Calculated properties

Formula & Symmetry & Case & observed & Method & Remark & Result \\
\hline
beta-BeO & - & Be-site Se, 3.12% Se-doped & - & hybrid DFT (HSE06) & - & lattice parameter a 4.672 Å; length of lattice vector c 2.691 Å; ⟨d⟩ from the doped site to its 4 NNs 2.118 Å; per-atom volume change ΔV/V0 3.562 % \\
tetragonal IrRu2Hf3 & P4/mmm, no. 123 & - & - & DFT (r2SCAN) & - & lattice parameter a 3.268 Å; length of lattice vector c 9.573 Å; ρ 15.11 g/cc; ⟨dNN⟩ 2.806 Å; shortest nearest-neighbor distance 2.804 Å \\
double perovskite NbGdSr2O6 & - & Sr-site Y, 25% Y-doped & - & DFT (PBEsol) & - & lattice parameter a 5.714 Å; cell parameter along the b axis 5.906 Å; length of lattice vector c 9.926 Å; ⟨d⟩ from the doped site to its 8 NNs 2.487 Å; per-atom volume change ΔV/V0 -1.948 % \\
orthorhombic ZnHf4 & Fmmm, no. 69 & - & - & DFT (r2SCAN) & - & lattice parameter a 4.530 Å; cell parameter along the b axis 4.555 Å; length of lattice vector c 20.02 Å; ρ 12.53 g/cc; ⟨dNN⟩ 2.958 Å; avg. distance from Hf to its 12 NNs 3.117 Å \\
TaN & I41md & P substituting for N, 1 in 18 & - & DFT (r2SCAN) & - & lattice parameter a 2.926 Å; length of lattice vector c 10.33 Å; ⟨d⟩ from the doped site to its 6 NNs 2.347 Å; per-atom volume change ΔV/V0 2.641 % \\
trigonal RuVBaO6 & P312, no. 149 & - & - & hybrid DFT (HSE06) & not the ground state & lattice parameter a 5.091 Å; length of lattice vector c 5.721 Å; ρ 4.984 g/cc; ⟨dNN⟩ 1.962 Å; shortest nearest-neighbor distance 1.864 Å \\
monoclinic Sn3TiS4Se4 & Pm, no. 6 & Sn-site Sb (site 3 of 3), 1 out of 6 & - & r²SCAN+D3(BJ) & - & lattice parameter a 6.425 Å; cell parameter along the b axis 3.683 Å; length of lattice vector c 12.05 Å; ⟨d⟩ from the doped site to its 6 NNs 2.658 Å; per-atom volume change ΔV/V0 -0.001 % \\
TiNiSi & P-62m & - & - & DFT (r2SCAN) & - & lattice parameter a 6.056 Å; length of lattice vector c 3.668 Å; ρ 5.757 g/cc; ⟨dNN⟩ 2.412 Å; shortest nearest-neighbor distance 2.324 Å \\
orthorhombic ZnLaCd4 & Pmma, no. 51 & - & - & DFT (r2SCAN) & - & lattice parameter a 7.973 Å; cell parameter along the b axis 4.501 Å; length of lattice vector c 7.745 Å; ρ 7.814 g/cc; ⟨dNN⟩ 2.837 Å; avg. distance from Zn to its 9 NNs 2.879 Å \\
monoclinic SnCdPb2Te4 & P2/m, no. 10 & Te-site As (next to 1 Cd, 3 Pb and 2 Sn), 6.25% As-doped & - & DFT (r2SCAN) & doubtful: the cells may differ in a second way, such as a distortion that only some of them made, so their differences needn't come from the stated change & lattice parameter a 7.893 Å; cell parameter along the b axis 4.403 Å; length of lattice vector c 7.986 Å; per-atom volume change ΔV/V0 -0.175 % \\
orthorhombic Al3Ga2N5 & Imm2, no. 44 & Al-site Sn (site 2 of 2), 1 out of 15 & - & DFT (r2SCAN) & - & lattice parameter a 3.147 Å; cell parameter along the b axis 15.74 Å; length of lattice vector c 4.451 Å; ⟨d⟩ from the doped site to its 4 NNs 2.074 Å; per-atom volume change ΔV/V0 2.101 % \\
rhombohedral Rh3Ta & R-3m, no. 166 & - & - & DFT (r2SCAN) & - & lattice parameter a 5.483 Å; length of lattice vector c 19.95 Å; ρ 14.09 g/cc; ⟨dNN⟩ 2.701 Å; shortest nearest-neighbor distance 2.695 Å \\
orthorhombic PtTi5 & Cmmm, no. 65 & - & - & DFT (r2SCAN) & - & lattice parameter a 4.363 Å; cell parameter along the b axis 13.77 Å; length of lattice vector c 3.281 Å; ρ 7.321 g/cc; ⟨dNN⟩ 2.728 Å; avg. distance from Ti to its 14 NNs 2.963 Å \\
trigonal In3Sr9O2 & P-3m1, no. 164 & - & - & DFT (r2SCAN) & - & lattice parameter a 7.484 Å; length of lattice vector c 9.160 Å \\
cubic In3RuY & Pm-3m, no. 221 & - & - & DFT (r2SCAN) & - & lattice parameter a 6.833 Å \\
YSc8 & I4/mmm & - & - & DFT (r2SCAN) & - & lattice parameter a 9.976 Å; length of lattice vector c 4.688 Å; ρ 3.193 g/cc; ⟨dNN⟩ 3.263 Å; shortest nearest-neighbor distance 3.244 Å \\
monoclinic InCuY4 & P2_1/m, no. 11 & - & - & DFT (r2SCAN) & - & lattice parameter a 5.301 Å; cell parameter along the b axis 7.134 Å; length of lattice vector c 8.690 Å; ρ 5.470 g/cc; ⟨dNN⟩ 2.902 Å; β (conventional cell) 99.43 deg \\
Mn5Si3-type V5Si3 & - & vanadium-site Nb (15-fold site), 1 out of 20 & - & DFT (r2SCAN) & doubtful & lattice parameter a 7.098 Å; length of lattice vector c 4.814 Å; ⟨d⟩ from the doped site to its 15 NNs 2.910 Å; per-atom volume change ΔV/V0 0.715 % \\
orthorhombic VZnO3 & Cmcm, no. 63 & O-site N (4-fold site), 1 out of 18 & - & DFT (PBEsol) & - & lattice parameter a 5.266 Å; cell parameter along the b axis 10.12 Å; length of lattice vector c 5.174 Å; ⟨d⟩ from the doped site to its 4 NNs 1.938 Å; per-atom volume change ΔV/V0 -0.266 % \\
trigonal NiCo2TiSi5 & P3m1, no. 156 & - & - & DFT (PBEsol) & - & lattice parameter a 3.804 Å; length of lattice vector c 9.417 Å \\
Zr2NiGe2 & C2/m & - & - & DFT (r2SCAN) & - & lattice parameter a 9.901 Å; cell parameter along the b axis 3.958 Å; length of lattice vector c 9.695 Å; ρ 7.616 g/cc; ⟨dNN⟩ 2.509 Å; β (conventional cell) 117.5 deg \\
delafossite GaCuO2 & - & Ga-site Na, 25% Na-doped & - & DFT (r2SCAN) & - & lattice parameter a 3.041 Å; length of lattice vector c 16.94 Å; ⟨d⟩ from the doped site to its 6 NNs 2.186 Å; per-atom volume change ΔV/V0 3.813 % \\
cubic Ga2Ti6O & Fm-3m, no. 225 & - & - & DFT (r2SCAN) & - & lattice parameter a 8.091 Å \\
orthorhombic MoNbTa2B4 & Amm2, no. 38 & - & - & DFT (r2SCAN) & - & lattice parameter a 6.285 Å; cell parameter along the b axis 3.257 Å; length of lattice vector c 8.636 Å \\
rhombohedral InAg2NaCl6 & R3, no. 146 & - & - & DFT (r2SCAN) & - & lattice parameter a 6.809 Å; length of lattice vector c 18.15 Å \\
monoclinic Al2GaN3 & C2/m, no. 12 & N-site C (site 1 of 4), 1 out of 18 & - & DFT (r2SCAN) & - & lattice parameter a 12.70 Å; cell parameter along the b axis 2.905 Å; length of lattice vector c 5.818 Å; ⟨d⟩ from the doped site to its 6 NNs 2.051 Å; per-atom volume change ΔV/V0 0.914 % \\
rhombohedral CoTeS2 & R-3m, no. 166 & S-site P, 25% P-doped & - & DFT (r2SCAN) & - & lattice parameter a 3.392 Å; length of lattice vector c 23.50 Å; ⟨d⟩ from the doped site to its 3 NNs 2.212 Å; per-atom volume change ΔV/V0 1.755 % \\
orthorhombic Cr3C2 & Cmcm, no. 63 & Cr-site Mo (site 2 of 2), 1 out of 18 & - & DFT (r2SCAN) & - & lattice parameter a 2.825 Å; cell parameter along the b axis 9.225 Å; length of lattice vector c 6.880 Å; ⟨d⟩ from the doped site to its 4 NNs 2.141 Å; per-atom volume change ΔV/V0 1.732 % \\
RuO2 & P42/mnm & Er substituting for Ru, 1 in 8 & - & DFT (PBEsol) & - & lattice parameter a 4.560 Å; length of lattice vector c 3.088 Å; ⟨d⟩ from the doped site to its 6 NNs 2.153 Å; per-atom volume change ΔV/V0 4.094 % \\
Ag & - & - & a = 4.086 Å (fcc, 298 K), density 10.5 g/cm³ (pure) & DFT (r2SCAN) & - & lattice parameter a 4.103 Å; ρ 10.37 g/cc; ⟨dNN⟩ 2.901 Å; shortest nearest-neighbor distance 2.901 Å \\
orthorhombic BiAgSBr2 & Cmcm, no. 63 & - & - & r²SCAN+D3(BJ) & - & lattice parameter a 4.049 Å; cell parameter along the b axis 13.98 Å; length of lattice vector c 9.162 Å \\
tetragonal Au2SrBa4O8 & I4/mmm, no. 139 & Ba-site La, 1 out of 12 & - & DFT (r2SCAN) & - & lattice parameter a 8.566 Å; length of lattice vector c 6.939 Å; ⟨d⟩ from the doped site to its 8 NNs 2.602 Å; per-atom volume change ΔV/V0 -0.418 % \\